Simulation summary

* Ir5RhAl6 [Cmmm], neutral N interstitial, 36-atom cell, from the pure elements: DFT (PBEsol) defect formation energy 3.19 eV